Simulation summary

Rh(CH₂CHCH₂)(CH₂CHCH)(a) → Rh(CH₂CHCH₂)(a) + CH₂CHCH(a) on the rhodium (100) surface by harmonic transition-state theory on rev-vdW-DF2 (remark: this method missed its lab check on barriers) → log10 of the forward rate constant in s⁻¹ (200 °C) 10.2, log10 of the forward rate constant in s⁻¹ (300 °C) 10.6, log10 of the forward rate constant in s⁻¹ (400 °C) 11.0, log10 of the backward rate constant in s⁻¹ (300 °C, per site at unit coverages) 10.8
reaction Ru(CH2CHCH2)2(cod)* → Ru(CH2CHCH2)(CH2CHCH)(cod)* + H* on Ru(0001) precovered with 1.9 CH2CHCH2 per nm², 1.59 nm² cell, cod: 1,5-cyclooctadiene by harmonic transition-state theory on r2SCAN+rVV10//rev-vdW-DF2 (remark: the same calculation in rev-vdW-DF2 missed its lab check on clean surfaces' barriers; may be too fast, as any rise to the separated fragments isn't counted) → log10 of the forward rate constant in s⁻¹ (200 °C) 12.5, log10 of the forward rate constant in s⁻¹ (300 °C) 12.6, log10 of the forward rate constant in s⁻¹ (400 °C) 12.7
reaction HCOOH* → HCO* + OH* on Ir(111) precovered with 1.9 hfac per nm², 1.61 nm² cell, hfac: hexafluoroacetylacetonate by harmonic transition-state theory on rev-vdW-DF2 (remark: this method missed its lab check on clean surfaces' barriers) → log10 of the forward rate constant in s⁻¹ (200 °C) 6.9, log10 of the forward rate constant in s⁻¹ (300 °C) 7.7, log10 of the forward rate constant in s⁻¹ (400 °C) 8.3
bond-breaking step MoBr₄* → MoBr₃* + Br* on zinc-precovered molybdenum (110), 14.3 Zn nm⁻², supercell area of 1.12 nm² by harmonic transition-state theory on r2SCAN+rVV10//rev-vdW-DF2 (remark: the same calculation in rev-vdW-DF2 missed its lab check on clean surfaces' barriers; may be too fast, as any rise to the separated fragments isn't counted) → log10 of the forward rate constant in s⁻¹ (200 °C) 4.2, log10 of the forward rate constant in s⁻¹ (300 °C) 5.8, log10 of the forward rate constant in s⁻¹ (400 °C) 6.9, log10 of the reaction probability per collision from the gas (300 °C) 0.0
AlH₂Br* → AlH₂* + Br* step on Al-terminated D0₂₃-ZrAl₃(110) by harmonic transition-state theory on r2SCAN+rVV10//rev-vdW-DF2 (remark: the same calculation in rev-vdW-DF2 missed its lab check on barriers) → log10 of the forward rate constant in s⁻¹ (200 °C) 9.7, log10 of the forward rate constant in s⁻¹ (300 °C) 10.3, log10 of the forward rate constant in s⁻¹ (400 °C) 10.7, log10 of the backward rate constant in s⁻¹ (300 °C, per site at unit coverages) 10.9, log10 of the reaction probability per collision from the gas (300 °C) 0.0
SiF₄* → SiF₃* + F* on Pt(111) by harmonic transition-state theory on optB88-vdW//rev-vdW-DF2 (remark: the same calculation in rev-vdW-DF2 missed its lab check on barriers) → log10 of the forward rate constant in s⁻¹ (200 °C) -0.4, log10 of the forward rate constant in s⁻¹ (300 °C) 1.7, log10 of the forward rate constant in s⁻¹ (400 °C) 3.2, log10 of the backward rate constant in s⁻¹ (300 °C, per site at unit coverages) 10.9, log10 of the reaction probability per collision from the gas (300 °C) -10.7